With HSE06 ΔSCF on r2SCAN+rVV10 geometries, we obtain for a Si atom (in C4H12N2Si; bonded to 2 N, and to N of the surface) of the adsorbed product of the step N-SiH(NMe2)2* + H → N-Si(NMe2)2* + H2 (earlier: SiH(NMe2)3 binds at N-H and loses NMe2 as HNMe2) on β-Si<sub>3</sub>N<sub>4</sub> (0001) facet functionalized with NH<sub>2</sub> at 6.0/nm² and NH at 6.0/nm² (adsorbate coverage of 0.67 per nm²) (remark: not checked against measurements; the product may have lower forms) a Si 2p3/2 core-level shift relative to Si bonded to H and 3 N in gas-phase SiH(NMe2)3 of -1.35 eV.
Calculations on a Si atom (bonded to 2 F, and to O of the surface) of intact adsorbed SiF2 on OH-terminated α-quartz SiO<sub>2</sub>(0001) with 9.7 OH nm⁻² as geminal silanols (adsorbate coverage of 0.70 per nm²) with PBEsol ΔSCF on r2SCAN+rVV10 geometries (remark: not checked against measurements) yield a Si 2p3/2 binding energy shift relative to Si bonded to 2 F in gas-phase SiF<sub>2</sub> of -2.23 eV.